Compound  Symmetry  System  Functional  Result  experimental value
ordered Mg₀.₂Hg₀.₂Zn₀.₆S  R3m, No. 160  -  DFT (PBE)  lattice constant a 3.952 Å; lattice constant c 48.83 Å; density 4.385 g/cm³; mean distance to the nearest neighbour 2.389 Å  -
ZnS (zinc sulphide)  P6₃mc, No. 186  +1.5% biaxial strain in the (0001) plane  DFT (PBEsol)  lattice constant a 3.843 Å; lattice constant c 42.88 Å; density 4.130 g/cm³; mean distance to the nearest neighbour 2.324 Å; shortest distance from Zn to its first shell of neighbours 2.323 Å; longest distance from Zn to its first shell of neighbours 2.340 Å  unstrained ZnS (phase not stated): density = 4.08 g/cm³ (CVD material)
LaYO₃ (lanthanum yttrium oxide)  P3̄m1, No. 164  -0.8% biaxial strain in the (0001) plane  DFT (LDA)  lattice constant a 3.722 Å; lattice constant c 11.78 Å; density 6.482 g/cm³; mean distance to the nearest neighbour 2.307 Å; shortest distance from La to its first shell of neighbours 2.270 Å; longest distance from La to its first shell of neighbours 2.629 Å  -
Be₂YN₂Cl  P6̄m2, No. 187  -  DFT (PBE)  lattice constant a 3.124 Å; lattice constant c 8.430 Å; density 3.971 g/cm³; mean distance to the nearest neighbour 2.012 Å  -